MgHg<sub>2</sub>Te<sub>3</sub> [Imm2, #44], (100) slab, 9.2 Å slab; HSE06; avg. NN distance r<sub>NN</sub>: 2.765 Å; vertical distance between the film's topmost and bottommost nuclei: 7.445 Å; minimum atomic pair distance r<sub>min</sub>: 2.740 Å
BaMg<sub>3</sub> [P6<sub>3</sub>/mmc, #194], (0001) slab, 8.0 Å slab; r²SCAN; avg. NN distance r<sub>NN</sub>: 3.274 Å; vertical distance between the film's topmost and bottommost nuclei: 6.110 Å; minimum atomic pair distance r<sub>min</sub>: 3.160 Å
Hf<sub>3</sub>In<sub>4</sub> [P4/mbm, #127], (110) slab, 14.3 Å slab; r²SCAN; avg. NN distance r<sub>NN</sub>: 2.994 Å; vertical distance between the film's topmost and bottommost nuclei: 12.29 Å; minimum atomic pair distance r<sub>min</sub>: 2.937 Å
NbRh3 [Pm-3m], (111) surface, 11.1 Å film; r²SCAN; avg. NN distance r<sub>NN</sub>: 2.643 Å; vertical distance between the film's topmost and bottommost nuclei: 8.834 Å; minimum atomic pair distance r<sub>min</sub>: 2.615 Å